* alpha′-Ag3In in Pm-3m, (311) surface, 3.7 Å film: GGA-PBEsol (remark: doubtful) density of states within about 0.2 eV of the Fermi level 0.480 states/eV per atom
* Ni2Co, (0001)-cut slab, thickness ≈ 12 Å, indexed as {111} in the underlying cubic cell, Pt substituted for the outermost Ni: MVS density of states within about 0.2 eV of the Fermi level 1.051 states/eV per atom, spin polarisation near the Fermi level -73.44 %, largest spin moment on one atom 1.945 μB
* VRh in P4/mmm, (101) surface, 10.8 Å film: r²SCAN (remark: doubtful: the cells may differ in a second way, such as a distortion that only some of them made, so their differences needn't come from the stated change) density of states within about 0.2 eV of the Fermi level 0.829 states/eV per atom
* CuAgCo2 in #139, (100) slab, 7.1 Å slab: HISS density of states within about 0.2 eV of the Fermi level 0.295 states/eV per atom, spin polarisation near the Fermi level -15.96 %
* In5Au3Sb in #44: BEEF-vdW density of states within about 0.2 eV of the Fermi level 0.369 states/eV per atom
* BaGa2Ge2 in I4/mmm: r²SCAN-L density of states within about 0.2 eV of the Fermi level 0.351 states/eV per atom
* In2AuNi2 in #127, (100) slab, 3.4 Å slab: r²SCAN density of states within about 0.2 eV of the Fermi level 0.760 states/eV per atom
* AuSn4 in I41/a, (110) surface, 6.6 Å film: optB86b-vdW density of states within about 0.2 eV of the Fermi level 0.491 states/eV per atom
* AlWTaTi in #216, (110) slab, 4.5 Å slab: HSE06 density of states within about 0.2 eV of the Fermi level 0.685 states/eV per atom
* Al3Nb2 in #12, (100) slab, 10.4 Å slab: r²SCAN density of states within about 0.2 eV of the Fermi level 0.466 states/eV per atom
* Al2Cr2V3 in #166: GGA-PBEsol density of states within about 0.2 eV of the Fermi level 0.939 states/eV per atom, spin polarisation near the Fermi level 21.07 %, shear modulus (Hill average) 77.37 GPa, Young's modulus (Hill average) 200.7 GPa, elastic constant C11 289.5 GPa, elastic constant C12 118.5 GPa
* Zr2HfSe2Te4 in #8, atomically thin sheet, N = 2 layers: r²SCAN+D3(BJ) density of states within about 0.2 eV of the Fermi level 0.139 states/eV per atom
* IrRhNi2Al4 in P4/mmm, (110) surface, 10.4 Å film: N12 density of states within about 0.2 eV of the Fermi level 0.449 states/eV per atom
* IrCoLaGe2 in #119: LDA density of states within about 0.2 eV of the Fermi level 0.617 states/eV per atom
* Ni2Y3Si2 in #71, (010) slab, 8.1 Å slab: r²SCAN density of states within about 0.2 eV of the Fermi level 0.872 states/eV per atom
* Cr3W2V in #123: TASK density of states within about 0.2 eV of the Fermi level 0.540 states/eV per atom